non-crystalline SiO₂ with 4.1 surface OH groups per square nanometer, reaction O-H* + HfCp(NMe2)3 → O-Hf(C5H5)(NMe2)2* + HNMe2 (HfCp(NMe2)3 = (cyclopentadienyl)tris(dimethylamido)hafnium) at a full inhibitor layer of 1,3-dimethylimidazol-2-ylidene (bound by IMe + H* → C5H9N2*; 0.7 per nm²), 1.45 nm² cell | HSE06-D3(BJ)//r²SCAN+rVV10 (remark: not checked against measurements; an unconfirmed saddle; one patch of a glass that a learned potential made; the slab has a lower form) | TS energy relative to separated reactants -1.10 eV | TS energy on the inhibited surface relative to that on the uninhibited surface, each at its best site 0.57 eV